hydrogen-terminated silicon (100)-(2×1) with one hydrogen atom at each end of every dimer, gain peak (mostly the symmetric C-H stretch of CH3 bonded to O) in the infrared difference spectrum (after less before, reacting groups only, field normal to the surface, 20 cm-1 line width) of the step Si-H* + Hf(MeCp)2Me(OMe) → Si-Hf(MeCp)2(OMe)* + CH4, 1.2 nm² per periodic cell by r2SCAN+rVV10 (remark: the product may have lower forms) → harmonic frequency 2951 1/cm
Al-substituted InP (F-43m, 1.56% Al occupancy on the In site, 3.1×10²⁰ cm⁻³), periodic dopant array, charge state q = 0, cell fixed to the undoped r2SCAN+rVV10 lattice, no SOC by TASK on r2SCAN geometries (remark: not checked against measurements) → scattering potential of the dopant for conduction electrons (product of cell volume and r.m.s. matrix element, wave vector change 0.93 Å⁻¹, 0.88 eV from the band edge) 26 eV Å³
the reaction TiBr4* → TiBr3* + Br* on Al-terminated Al3Ti(110) precovered with 5.7 C2H5 per nm², 1.4 nm² cell by optB88-vdW//rev-vdW-DF2 (remark: the same calculation in rev-vdW-DF2 missed its lab check on clean surfaces' barriers; the barrier may be too high, as the path starts above the reactants' lowest state; the program warned about an electronic state; the layer rearranges into a higher form than its reference, and a lower one may exist; only an estimate, as no saddle converged) → activation energy (Ea) relative to the adsorbed reactant state 1.18 eV, transition-state energy relative to the gas-phase reactant 0.62 eV
reaction MoH2Cp2* → MoH2(cyclo[CCHCHCHCH])(Cp)* + H* on Mo(111) by harmonic transition-state theory on optB88-vdW//rev-vdW-DF2 (remark: the same calculation in rev-vdW-DF2 missed its lab check on barriers; an adsorbate's ring lies on the surface, and has nearly left its metal; it probably has a faster way to split; only an estimate, as no saddle converged; further bonds break past the saddle) → log10 of the forward rate constant in s⁻¹ at 200 °C 1.4, log10 of the forward rate constant in s⁻¹ at 300 °C 3.5, log10 of the forward rate constant in s⁻¹ at 400 °C 5.0, log₁₀(k_−1/s⁻¹), reverse step, per site with θ = 1 for each reacting adsorbate, T = 300 °C -0.7
abstraction reaction ZrCl4 + GeH3 → ZrCl3 + GeH3Cl in the gas phase by CCSD(T)//ωB97X-D3(BJ) (remark: the same calculation in ωB97M-V missed its lab check on activation energies; the saddle lies below the separated products; its basis overbinds saddles with such heavy atoms, so the barrier is probably too low) → enthalpy of the doublet transition state relative to the separated reactants at 298 K 51.3 kJ mol⁻¹
Nb atom occupying an Ru site in amorphous Ru50Ti50, mean of the per-site values by PBEsol on r2SCAN geometries (remark: not checked against measurements; a learned potential made the glass; sites were chosen for an easy hop of the host's atom) → energy gained on bringing a Ru vacancy from far away to a neighbouring site -0.16 eV
single Ru atom adsorbed on the Cu(111) surface at 1/4 ML Cl coverage by transition-state theory on r2SCAN+rVV10 (remark: not checked against measurements; the search for paths was incomplete; the adatom is metastable, as it's lower once it enters or rearranges the surface; the added element's arrangement is assumed; the prefactor is assumed, and may be tenfold off) → hopping rate per path in the easiest direction at 25 °C 1e+06 s⁻¹, hopping rate per path in the easiest direction at 100 °C 3e+07 s⁻¹, hopping rate per path in the easiest direction at 250 °C 1.5e+09 s⁻¹, hopping rate per path in the easiest direction at 400 °C 1.4e+10 s⁻¹
monoclinic Ga2O3, vanadium dopant on a gallium site, q = +2 defect at the Ga(oct) position by DFT-PBEsol → V–O interatomic distance (2 closest O neighbours) 1.76 Å, radial force constant kr between V and each of its 2 nearest O neighbours 16.2 eV/Å², separation between vanadium and its 3rd closest neighbouring oxygen atom 1.87 Å, V–O stretching force constant for the 3rd nearest O atom 7.2 eV/Å², V–O distance (4th nearest O atom) 1.94 Å, k_stretch(V–O) for the 4th nearest O 4.1 eV/Å²
the reaction MoO2Br2(g) + 9 SiH2I2(g) → MoSi2(s) + 2 SiI3OH(g) + 4 SiHI3(g) + SiBr2(g) + 6 H2(g) by optB88-vdW//rev-vdW-DF2 (remark: this method missed its lab check, putting depositions too far uphill) → reaction energy without zero-point or thermal corrections -2.45 eV, reaction free energy at 200 °C with each gas at 1 bar -3.61 eV, reaction free energy at 300 °C with each gas at 1 bar -3.84 eV, reaction free energy at 400 °C with each gas at 1 bar -4.10 eV
zinc-blende InP [F-43m], Mg on In's site next to Si on In's site, charge 0, atom: P with 1 Si at 2.27 Å, 1 Mg at 2.58 Å and 2 In at 2.60 Å, 2.3 Å from the defect by r2SCAN ΔSCF (remark: such values missed their lab check, which had only other elements; one k-point can split like atoms by about 0.3 eV) → P 2p core-level shift relative to the perfect crystal 0.16 eV, initial-state P 2p binding-energy shift with respect to the pristine crystal 0.02 eV, screening contribution to the P 2p binding-energy shift with respect to the pristine crystal 0.14 eV
Al3 Pd2 [P-3m1], isolated 3.1 nm thick (0001) slab, [11-20] transport at 300 K, 30 atomic layers, two Al-terminated surfaces with an as-cut outer Al–Pd interlayer distance of 1.02 Å by PBEsol on rescaled r2SCAN geometries (remark: not checked against measurements) → ballistic Landauer conductance per unit width at μ − EF = -0.2 eV 22.5 G₀/nm, ballistic Landauer conductance per unit width at μ − EF = -0.1 eV 22.8 G₀/nm, ballistic Landauer conductance per unit width at μ − EF = +0.1 eV 20.2 G₀/nm, ballistic Landauer conductance per unit width at μ − EF = +0.2 eV 20.5 G₀/nm
one H₂O impurity, intact or dissociated to a hydroxyl pair, in a-In-Ga-O (In:Ga = 2:1), mean over near-void sites by DFT-HSE06 (remark: a learned potential made the glass; not checked against measurements, and a related check on crystals missed) → energy of the dissociated state (two OH groups) relative to the molecular state -0.61 eV
hexagonal La2O3 [P-3m1], Bi on La's site, net spin 0 μB at charge 0 and 1 μB at charge -1, in a metastable form at charge 0 by DFT-HSE06 (remark: one charge is never the lowest (negative U)) → mass-weighted atomic displacement between the relaxed 0 and -1 charge states 5.10 amu^½ Å, max. atomic displacement, 0/-1 0.30 Å
rutile GeO2 [P4_2/mnm], zinc dopant on a germanium site (Zn_Ge), charge +1, spin 3/2, about C2h symmetry, nucleus: O with 3 Ge at 1.89 to 1.90 Å, 2.62 Å from the atom with the most spin, mean of 4 alike by PBEsol on HSE06 geometries (remark: another electronic state than HSE06's; not a gapped ground state in this method) → isotropic ¹⁷O hyperfine constant A_iso -0.20 MHz, A_dip(¹⁷O) (A∥ = A_iso + 2A_dip) -2.16 MHz, ¹⁷O NQCC 6.98 MHz, integrated spin magnetization in the atom's Voronoi volume 0.043 electrons
α-cristobalite SiO2(101) with 4.9 single silanols per nm², band of the wag of NH2 bonded to N (mixed with the antisymmetric Mo-Cl stretch of Cl bonded to Mo; skeletal bend at Mo bonded to three Cl, N and O; one mode per cell) at the reacting site after the step O-MoCl4* + N2H4 → O-MoCl3(NHNH2)* + HCl (earlier: MoCl5 binds at O-H and loses Cl as HCl), 1.6 nm² cell by rev-vdW-DF2 (remark: not checked against measurements; the product may have lower forms) → IIR per cell (E ⊥ surface) 5.5 km/mol
bare m-HfO2(-111) surface, F atom (in C5HF6O2; bonded to C; F-C 1.33 Å; one of 2 alike) of reacted hexafluoroacetylacetone (enol) (split into C5HF6O2 (on Hf) and H (on O)), surface concentration Γ = 0.76 nm⁻² by PBEsol ΔSCF on r2SCAN+rVV10 geometries (remark: not checked against measurements; other products may be lower) → core-level F 1s binding-energy shift relative to F bonded to C in gaseous Hhfac, a mean over 3 such atoms -0.56 eV